r2SCAN+rVV10//rev-vdW-DF2 gives adsorbed N₂ on Me-amd-precovered (3.1 nm⁻²) Ru(0001) (1.59 nm² cell, Me-amd: N,N'-dimethylacetamidinate) (remark: the same calculation in rev-vdW-DF2 missed its lab check on clean surfaces) an adsorption energy (negative values indicate binding) of -0.93 eV.

r2SCAN+rVV10//rev-vdW-DF2 predicts that SiH₂Cl₂* on NbSi₂(101̄2) (Si-terminated) with 16.9 Nb per nm² pre-adsorbed (simulation cell of 1.53 nm² in the surface plane) (remark: the same calculation in rev-vdW-DF2 missed its lab check on clean surfaces; the surface itself rearranges; an adsorbed state may be short-lived; it may split as it lands; the layer has a lower arrangement that the search missed; the layer is metastable) has an adsorption energy (negative values indicate binding) of -3.54 eV.

r2SCAN+rVV10//rev-vdW-DF2 gives HCN* on Mo₃Si(110) (Si-terminated) with 11.8 N per nm² pre-adsorbed (simulation cell of 1.35 nm² in the surface plane) (remark: the same calculation in rev-vdW-DF2 missed its lab check on clean surfaces; the surface itself rearranges; the layer rearranges into a higher form than its reference, and a lower one may exist; the layer has a lower arrangement that the search missed; may include a further rebuilding of the surface) an adsorption energy (negative values indicate binding) of -2.09 eV and an adsorption energy penalty vs. the clean surface (positive = weaker binding) of -0.50 eV.

rev-vdW-DF2 predicts that adsorbed NO on Me-amd-precovered (2.5 nm⁻²) Ir(111) (1.61 nm² cell, Me-amd: N,N'-dimethylacetamidinate) (remark: this method missed its lab check on clean surfaces) has an adsorption energy (negative values indicate binding) of -2.49 eV.

ωB97M-V//r2SCAN+rVV10 predicts that Hf(NMe2)4 adsorbed on InP(100)-(2×2), ending in P dimers with one H each (coverage 0.72 per nm², intact) (remark: not checked against measurements) has an E_ads (negative for stable adsorption) of -1.14 eV.

HSE06-D3//r2SCAN+rVV10 gives Hf(NEtMe)4 adsorbed on Si(100)-(2×1), with one F on each dimer atom (adsorbed without dissociation, 0.42/nm²) (remark: not checked against measurements; partly dissociated, with a bond stretched by over 18%; at best metastable, as a reacted form is lower in r2SCAN+rVV10) an E_ads (negative for stable adsorption) of -1.14 eV.

HSE06-D3//r2SCAN+rVV10 predicts that ZnEt2 adsorbed on zinc-blende ZnS(110), with one H2S for each top Zn, a third of them split into SH and H (adsorbed without dissociation, 0.82/nm²) (remark: not checked against measurements) has an E_ads (negative for stable adsorption) of -0.78 eV.

rev-vdW-DF2 predicts that C2H4 adsorbed on bare Ti(0001) (coverage 0.84 per nm², intact) (remark: the same calculation in r2SCAN+rVV10 missed its lab check; the program warned about an electronic state; at best metastable, as a reacted form is lower in r2SCAN+rVV10) has an E_ads (negative for stable adsorption) of -2.29 eV.

RPBE-D3//r2SCAN+rVV10 predicts that Si₂H₆/hydroxylated β-Ga₂O₃(010) with terminal and bridging OH coverages of 5.8 and 5.8 nm⁻² respectively (adsorbed without dissociation, 0.73/nm²) (remark: not checked against measurements) has an E_ads (negative for stable adsorption) of -0.41 eV.

r2SCAN+rVV10 predicts that O3 adsorbed on GaN(0001), with three F for every four top Ga atoms (coverage 0.95 per nm², intact) (remark: not checked against measurements; the gap nearly closes, so it's sensitive to the cell and method; the slab has an unscreened polarization field; a bond of the surface opens) has an E_ads (negative for stable adsorption) of -1.27 eV.

HSE06-D3//r2SCAN+rVV10 predicts that Sn(NMe2)4 adsorbed on amorphous HfO2 with 6.7 F per nm² (adsorbed without dissociation, 0.84/nm²) (remark: not checked against measurements; one small patch, and a learned potential made the glass; the surface is metastable, as it has a lower form) has an E_ads (negative for stable adsorption) of -2.90 eV.

r2SCAN+rVV10//rev-vdW-DF2 predicts that adsorbed N₂H₄ on Mo(321) with preadsorbed NH at 12.6 per nm² (simulation cell of 1.11 nm² in the surface plane) (remark: the same calculation in rev-vdW-DF2 missed its lab check on clean surfaces) has an adsorption energy (negative values indicate binding) of -1.24 eV and an adsorption energy penalty vs. the clean surface (positive = weaker binding) of 0.81 eV.

r2SCAN+rVV10//rev-vdW-DF2 gives CH3 adsorbed on Si-terminated C54-TiSi2(111) precovered with 4.4 CH3CH(CH3)O per nm² (1.36 nm² cell) (remark: the same calculation in rev-vdW-DF2 missed its lab check on clean surfaces; the surface itself rearranges; the layer rearranges into a higher form than its reference, and a lower one may exist; an adsorbed state may be short-lived; the layer has a lower arrangement that the search missed; the search may have missed a lower arrangement of the layer) an adsorption energy (negative values indicate binding) of -1.75 eV and an adsorption energy penalty vs. the clean surface (positive = weaker binding) of 0.33 eV.

ωB97M-V//r2SCAN+rVV10 predicts that O₃ on α-quartz SiO₂(101̄0) hydroxylated with 7.6 vicinal ≡Si–OH per nm² (adsorbed without dissociation, 0.76/nm²) (remark: the same calculation in r2SCAN+rVV10 missed its lab check) has an E_ads (negative for stable adsorption) of -0.25 eV.

optB88-vdW//rev-vdW-DF2 gives Ru(CO)₄ on the CO-modified RuAl(100) slab (aluminum termination, initial CO surface density 7.4 per nm²) (simulation cell of 1.07 nm² in the surface plane) (remark: the same calculation in rev-vdW-DF2 missed its lab check on clean surfaces; an adsorbed state may be short-lived) an adsorption energy (negative values indicate binding) of -2.53 eV.

rev-vdW-DF2 predicts that CH4 adsorbed on Si-terminated CoSi2(111) precovered with 5.4 CH3 per nm² (1.12 nm² cell) (remark: this method missed its lab check on clean surfaces; the surface itself rearranges) has an adsorption energy (negative values indicate binding) of -0.16 eV and an adsorption energy penalty vs. the clean surface (positive = weaker binding) of -0.04 eV.

vdW-DF2 predicts that PH₃ on an otherwise clean Ag(111) surface (adsorbed without dissociation, 0.87/nm²) (remark: the same calculation in r2SCAN+rVV10 missed its lab check) has an E_ads (negative for stable adsorption) of -0.28 eV.

r2SCAN+rVV10 gives octafluorocyclobutane adsorbed on fluorinated monoclinic ZrO2(-111), with 18.0 F per nm² (coverage 0.75 per nm², intact) (remark: not checked against measurements; the surface is metastable, as it has a lower form) an E_ads (negative for stable adsorption) of -0.50 eV.

rev-vdW-DF2//r2SCAN+rVV10 predicts that SiH₂Cl₂ on fluorinated tetragonal (anatase) TiO₂(001) with terminal F at 4.7 nm⁻² (adsorbed without dissociation, 0.78/nm²) (remark: not checked against measurements; partly dissociated, with a bond stretched by over 18%; the real surface's reconstruction is left out; at best metastable, as a reacted form is lower in r2SCAN+rVV10) has an E_ads (negative for stable adsorption) of -0.57 eV.

ωB97M-V//r2SCAN+rVV10 gives octafluorocyclobutane adsorbed on hydroxylated wurtzite ZnO(0001), with 5.6 bridging OH per nm² (adsorbed without dissociation, 0.92/nm²) (remark: not checked against measurements; the slab has an unscreened polarization field) an E_ads (negative for stable adsorption) of -0.54 eV.

RPBE//rev-vdW-DF2 gives adsorbed SiH₃CH₃ on NiSi(111) (mixed Ni/Si termination, 2.6 Si/nm² preadsorbed) (simulation cell of 1.16 nm² in the surface plane) (remark: the same calculation in rev-vdW-DF2 missed its lab check on clean surfaces) an adsorption energy (negative values indicate binding) of 0.14 eV and an adsorption energy penalty vs. the clean surface (positive = weaker binding) of 0.00 eV.

r2SCAN+rVV10 gives RuCp2 adsorbed on Ge(111), with one Cl on each top Ge atom (adsorbed without dissociation, 0.80/nm²) (remark: not checked against measurements; the gap nearly closes, so it's sensitive to the cell and method) an E_ads (negative for stable adsorption) of -0.48 eV.

r2SCAN+rVV10//rev-vdW-DF2 predicts that CH₂CO* on Rh(100) (remark: the same calculation in rev-vdW-DF2 missed its lab check) has an adsorption energy (negative values indicate binding) of -2.63 eV and a formation energy relative to CH₄(g), H₂O(g) and H₂(g) of 1.66 eV.

r2SCAN+rVV10//rev-vdW-DF2 gives AlCl on AlCl-precovered (4.9 nm⁻²) Al/Rh-terminated RhAl(110) (simulation cell of 1.01 nm² in the surface plane) (remark: the same calculation in rev-vdW-DF2 missed its lab check on clean surfaces) an adsorption energy (negative values indicate binding) of -3.48 eV and an adsorption energy penalty vs. the clean surface (positive = weaker binding) of 0.09 eV.

ωB97M-V//r2SCAN+rVV10 gives NF₃ on unpassivated MgO(100) (adsorbed without dissociation, 0.71/nm²) (remark: not checked against measurements; at best metastable, as a reacted form is lower in r2SCAN+rVV10) an E_ads (negative for stable adsorption) of -0.31 eV.

ωB97M-V//r2SCAN+rVV10 gives PH3 adsorbed on fluorinated α-Al2O3(0001), with 5.1 terminal F and 5.1 bridging F per nm² (coverage 0.73 per nm², intact) (remark: not checked against measurements) an E_ads (negative for stable adsorption) of -0.69 eV.

r2SCAN+rVV10//rev-vdW-DF2 predicts that Pt(CH2CHCH2)2 adsorbed on Si-terminated PtSi(011) (axes b < a < c) precovered with 2.5 H per nm² (1.58 nm² cell) (remark: the same calculation in rev-vdW-DF2 missed its lab check on clean surfaces) has an adsorption energy (negative values indicate binding) of -4.33 eV and an adsorption energy penalty vs. the clean surface (positive = weaker binding) of 0.13 eV.

RPBE-D3//r2SCAN+rVV10 predicts that B₂H₆ on unpassivated Cu₂O(111) (adsorbed without dissociation, 0.81/nm²) (remark: not checked against measurements; at best metastable, as a reacted form is lower in r2SCAN+rVV10) has an E_ads (negative for stable adsorption) of -0.85 eV.

r2SCAN+rVV10//rev-vdW-DF2 predicts that SiH3CH3 adsorbed on Si-terminated tetragonal WSi2(112) precovered with 4.8 CH3 per nm² (1.24 nm² cell) (remark: the same calculation in rev-vdW-DF2 missed its lab check on clean surfaces) has an adsorption energy (negative values indicate binding) of -0.23 eV and an adsorption energy penalty vs. the clean surface (positive = weaker binding) of 0.08 eV.

r2SCAN+rVV10 predicts that CO* on bixbyite Y₂O₃(111) fluorinated to 9.3 F per nm² (adsorbed without dissociation, 0.52/nm²) (remark: not checked against measurements; one of several forms of this termination) has an E_ads (negative for stable adsorption) of -0.39 eV.

optB88-vdW//rev-vdW-DF2 gives HCl on δ-Ni₂Si(100) in the b < a < c setting, Ni-terminated, precovered with SiCl (9.6 nm⁻²) (simulation cell of 1.05 nm² in the surface plane) (remark: the same calculation in rev-vdW-DF2 missed its lab check on clean surfaces) an adsorption energy (negative values indicate binding) of -0.25 eV.

RPBE//rev-vdW-DF2 predicts that TiBr4 adsorbed on Al-terminated γ-TiAl(110) precovered with 8.8 CH3 per nm² (simulation cell of 1.37 nm² in the surface plane) (remark: the same calculation in rev-vdW-DF2 missed its lab check on clean surfaces; the surface itself rearranges; the layer rearranges into a lower form than its reference; the search may have missed a lower arrangement of the layer; may include a further rebuilding of the surface; the layer is metastable) has an adsorption energy (negative values indicate binding) of 0.33 eV.